At the r2SCAN+rVV10 level, the Ru/o-HfO2/Ru stack in short circuit ((111)-oriented Pca2_1 film, (0001)-oriented metal) (6 cation planes thick, hcp Ru strained to fit the film, abrupt single-domain model, polarization counted from cubic fluorite, with 1/2 O removed and 1/2 F added for each outermost cation at its top interface, polarized toward the top interface, planes counted from the interface that the polarization points away from) (remark: not checked against measurements) shows a density of states at the Fermi level in cation plane 1 of 0.12 per eV per cation, a density of states at the Fermi level in cation plane 2 of 0.0059 per eV per cation, a density of states at the Fermi level in cation plane 3 of 0.00030 per eV per cation, a density of states at the Fermi level in cation plane 4 of 0.00034 per eV per cation, a density of states at the Fermi level in cation plane 5 of 0.0080 per eV per cation and a density of states at the Fermi level in cation plane 6 of 0.20 per eV per cation.